DFT results

| formula | system | theory | remark | result |
|---|---|---|---|---|
| gas-phase dissociative ionization e⁻ + Hf(MeCp)2 → Hf(MeCp) + MeCp⁺ + 2 e⁻ | - | r2SCAN-D4//ωB97X-D3(BJ) | not checked against measurements; a ground state's spin is unsure | thermodynamic threshold (T = 0 K) 12.38 eV |
| Si2H6 adsorbed on the CO-precovered Si-terminated CoSi2(111) surface (3.6 CO/nm²) | 1.12 nm² cell | rev-vdW-DF2 | - | Bader net charge Q_ads 0.01 e; change in surface work function after adsorption -0.16 eV; harmonic ν_max of the adsorbate 2171 cm^-1 |
| non-crystalline MoO3 bearing 4.1 surface OH per nm² as a stand-in for the native oxide of Mo metal in comparison with non-crystalline HfO2 bearing 6.7 surface OH per nm² | initial uptake of MoO2Cl2 after the inhibitor butylphosphonic acid (100 Pa; a layer with a one-molecule gap in each cell wherever it stays), precursor at 10 Pa | transition-state theory on HSE06-D3(BJ)//r2SCAN+rVV10 (no better than guessing on published processes) | r2SCAN+rVV10 missed its lab check on sticking probabilities; first steps on ideal surfaces, not a film's selectivity; one patch of a glass that a learned potential made; the limits are for a further step that takes 1 s or no time; this approach missed its lab check on selectivity; uptake on HfO2 is rough; uptake on oxidised Mo is rough | lower limit of log10(uptake rate on oxidized Mo / uptake rate on HfO2) at 250 °C -4.4; lower limit of log10(uptake rate on oxidized Mo / uptake rate on HfO2) at 400 °C -4.5; lower limit of log10(uptake rate on oxidized Mo / uptake rate on HfO2) at 550 °C -4.4; log10(r_ox-Mo/r_HfO2) upper bound (250 °C) -2.5; log10(r_ox-Mo/r_HfO2) upper bound (400 °C) -2.0; log10(r_ox-Mo/r_HfO2) upper bound (550 °C) -1.6 |
| gas-phase reaction Si2H6 + HF → SiH2(SiH3)F + H2 | - | transition-state theory on ωB97M-V//PBE0-D3(BJ) | not checked against measurements; the barrier from the reactants' complex may be much higher | log10 of the effective first-order rate constant in s⁻¹ for 100 Pa of coreactant at 200 °C -10.4; log10 of the effective first-order rate constant in s⁻¹ for 100 Pa of coreactant at 300 °C -7.9; log10 of the effective first-order rate constant in s⁻¹ for 100 Pa of coreactant at 400 °C -6.1 |
| diamond cubic elemental silicon | substitutional In (In_Si), in its lowest form at each charge | hybrid DFT (HSE06) | - | formation enthalpy change ΔH_f of the defect (q = -1, E_F = E_VBM) at -1.5% hydrostatic volumetric strain 107 meV; formation enthalpy change ΔH_f of the defect (q = -1, E_F = E_VBM) at +1.5% hydrostatic volumetric strain -106 meV; ΔE_f at -2% biaxial strain in the (001) plane, lowest-energy defect orientation, q = -1, E_F = E_VBM 79 meV; ΔE_f at +2% biaxial strain in the (001) plane, lowest-energy defect orientation, q = -1, E_F = E_VBM -351 meV; change in defect formation energy at -1% strain under uniaxial stress along [110] for charge state -1, most favorable orientation, Fermi level at the VBM -33 meV; change in defect formation energy at +1% strain under uniaxial stress along [110] for charge state -1, most favorable orientation, Fermi level at the VBM -82 meV |
| gas-phase electron-impact dissociative ionization e + NO3 → NO2⁺ + O + 2e | parent molecule: the neutral radical of the nitrato ligand | ωB97M-V//ωB97X-D3(BJ) | not checked against measurements | thermodynamic threshold (T = 0 K) 11.71 eV |
| a-SiO2 (4.1 OH/nm²) | surface Si atom (bonded to 3 O, and to S of the adsorbate; 1.3 Å below the adsorbate-free surface's top heavy atom) beside adsorbed atomic S, coverage 0.69 per nm² | r2SCAN ΔSCF on r2SCAN+rVV10 geometries | its lab check passed, but had no case like this; one small patch, and a learned potential made the glass; the surface is metastable, as it has a lower form; a bond of the surface opens | E_B(Si 2p3/2) (adsorbate-free surface E_vac = 0, calibrated to one experimental line) 108.61 eV; ΔE_B(Si 2p3/2) relative to the substrate line -0.25 eV; initial-state contribution to the Si 2p3/2 core-level shift relative to the substrate peak -0.05 eV; core-hole screening contribution to the Si 2p3/2 BE shift relative to the substrate signal -0.20 eV |
| Mo(CO)3(PF3)⁻ + CO channel of dissociative attachment to Mo(CO)4(PF3) in the gas phase | - | r2SCAN-D4//ωB97X-D3(BJ) | not checked against measurements | thermodynamic threshold (T = 0 K) -0.20 eV |